{"formula": "C10H17ON", "sg": "P1", "xc": "r2SCAN+SOC", "valence-band spin-splitting energy [meV]": 0.00, "spin splitting of the conduction band [meV]": 3}
{"formula": "Pd7Ge2Te", "sg": "I4/mmm", "xc": "DFT (r2SCAN)", "density of states at the Fermi level with spin-orbit coupling [per eV per atom]": 0.34}
{"formula": "Sr2Pt5B4", "sg": "C2/m", "xc": "DFT (r2SCAN)", "maximum ρλ over the transport axes [×10⁻¹⁶ Ω m²]": 55.1}
{"formula": "RbF4", "sg": "P1", "xc": "hybrid DFT (HSE06)", "calculated Eg (direct) [eV]": 3.83, "calculated Eg (with SOC) [eV]": 3.81}
{"formula": "TlLaCu2F8", "sg": "I422", "xc": "DFT (r2SCAN)", "E_f [eV/atom]": -2.71}
{"formula": "MoMn5", "sg": "F-43m", "xc": "DFT (r2SCAN)", "Mo-site Vzz [×10²¹ V/m²]": -3.22, "Mo quadrupolar asymmetry parameter ηQ": 0.00, "unsigned quadrupole coupling constant (QCC) of Mo [MHz]": 1.72, "highest nuclear quadrupole resonance frequency of molybdenum [MHz]": 0.515}
{"formula": "Ta13W3", "sg": "Amm2", "xc": "DFT (r2SCAN)", "shortest Ta–W bond length [Å]": 2.79, "distance between nearest tungsten atoms [Å]": 2.80}
{"formula": "BaCu5Al2", "sg": "Immm", "xc": "DFT (r2SCAN)", "distance between nearest copper atoms [Å]": 2.36, "shortest Cu–Al bond length [Å]": 2.42, "shortest Ba–Cu bond length [Å]": 3.27}
{"formula": "Sr2CrPaS6", "sg": "P21/c", "xc": "DFT (r2SCAN)", "magnetic moment [μB/atom]": 0.00}
{"formula": "Ru2NbAl", "sg": "P4/mmm", "xc": "DFT (r2SCAN)", "interband part of Im ε(ω) at a photon energy of 0.5 eV": 7.9, "interband part of Im ε(ω) at a photon energy of 0.75 eV": 25, "interband part of Im ε(ω) at a photon energy of 1 eV": 18, "interband part of Im ε(ω) at a photon energy of 1.25 eV": 19, "interband part of Im ε(ω) at a photon energy of 1.5 eV": 20, "interband part of Im ε(ω) at a photon energy of 2 eV": 25}
{"formula": "Sr2LaPaAs4", "sg": "P2/m", "xc": "r2SCAN+rVV10", "electron effective mass me* at 3° to [101] [m_0]": 0.34, "me*[010] [m_0]": 0.40, "electron effective mass me* at 4° to [10−1] [m_0]": 1.8}
{"formula": "NiRuAs", "sg": "F-43m", "xc": "DFT (r2SCAN)", "avg. Bader charge (Ni) [e]": 0.15, "avg. Bader charge (Ru) [e]": -0.06, "avg. Bader charge (As) [e]": -0.09}
{"formula": "Ba3ZnTe2O9", "sg": "P-3m1", "xc": "DFT (r2SCAN)", "5p-projected electron count per Te site in the occupied bands": 1.5, "normalized first moment of the occupied Te 5p projected density of states about EF [eV]": -7.32, "2p-projected electron count per O site in the occupied bands": 5.0, "normalized first moment of the occupied O 2p projected density of states about EF [eV]": -4.49}
{"formula": "CuZn2SnSe4", "sg": "I-42m", "xc": "r2SCAN+rVV10", "density of states at the Fermi level with spin-orbit coupling [per eV per atom]": 0.37}
{"formula": "BaAgTaSe4", "sg": "P2_1/m", "xc": "hybrid DFT (HSE06)", "calculated bandgap [eV]": 2.39}
{"formula": "Zr9W4B", "sg": "P6_3/mmc", "xc": "DFT (r2SCAN)", "E_f [eV/atom]": -0.11}
{"formula": "MnPaSbO6", "sg": "P-31c", "xc": "r2SCAN+U", "energy offset ΔE to the next same-spin valence band [eV]": 0.04}
{"formula": "Sc2RuPtGa4", "sg": "Amm2", "xc": "DFT (r2SCAN)", "avg. Bader charge (Sc) [e]": 1.61, "avg. Bader charge (Ru) [e]": -1.28, "avg. Bader charge (Pt) [e]": -1.68, "avg. Bader charge (Ga) [e]": -0.06}
{"formula": "Sr2PtScO6", "sg": "C2/m", "xc": "DFT (r2SCAN)", "abs(m_spin) on Pt (SOC) [μB]": 0.06, "total spin magnetic moment with spin-orbit coupling [μB per formula unit]": 0.18}
{"formula": "CaLaTe2", "sg": "P4/mmm", "xc": "r2SCAN+rVV10", "Ca 3d PDOS at EF (states/eV/Ca atom)": 0.27, "La 5d PDOS at EF (states/eV/La atom)": 0.84, "La 4f PDOS at EF (states/eV/La atom)": 0.18, "Te 5s PDOS at EF (states/eV/Te atom)": 0.002, "Te 5p PDOS at EF (states/eV/Te atom)": 0.042}
{"formula": "ZrNi2Ga5", "sg": "I4/mmm", "xc": "DFT (r2SCAN)", "Zr-site Vzz [×10²¹ V/m²]": -0.35, "Zr quadrupolar asymmetry parameter ηQ": 0.00, "unsigned quadrupole coupling constant (QCC) of Zr [MHz]": 1.48, "highest nuclear quadrupole resonance frequency of zirconium [MHz]": 0.445, "Ni-site Vzz [×10²¹ V/m²]": -0.24, "Ni quadrupolar asymmetry parameter ηQ": 0.00}
{"formula": "MgNi4P3", "sg": "P4/mmm", "xc": "DFT (r2SCAN)", "unscreened Drude plasma frequency ħω_p [eV]": 4.84, "minimum principal-axis bare plasma energy ħω_p,min [eV]": 3.90, "lowest volume plasmon energy Ep [eV]": 20.73, "−ε′/ε″ (633 nm)": 0.22, "absorptance averaged over the solar spectrum in the opaque limit [%]": 44, "visible light transmission (VLT) through a 10 nm film [%]": 47}
{"formula": "Ca2Cu5Zn4", "sg": "Fmmm", "xc": "DFT (r2SCAN)", "unsigned quadrupole coupling constant (QCC) of Zn [MHz]": 13.6, "highest nuclear quadrupole resonance frequency of zinc [MHz]": 4.00}
{"formula": "Pd6GaSb", "sg": "P4/mmm", "xc": "DFT (r2SCAN)", "avg. Bader charge (Pd) [e]": -0.23, "avg. Bader charge (Ga) [e]": 0.67, "avg. Bader charge (Sb) [e]": 0.70}